Calculated properties

| Compound | Space group | System | Functional | Remark | Principal component of A(¹⁷⁷Hf) with the smallest absolute value [MHz] | ¹⁷⁷Hf A-tensor eigenvalue of intermediate magnitude [MHz] | Principal component of A(¹⁷⁷Hf) with the largest absolute value [MHz] |
|---|---|---|---|---|---|---|---|
| monoclinic HfO2 | P2_1/c | vacancy–W defect pair (v_{O}–W_{Hf}), charge +1, spin 1/2, on the O site with 4 Hf at a mean 2.20 Å, about C1 symmetry, nucleus: Hf with 7 O at 2.04 to 2.23 Å, 3.38 Å from the atom with the most spin | DFT-HSE06 | hardly checked against measurements for such a metal; the isotropic part lacks core polarization | 22.4 | 23.1 | 24.7 |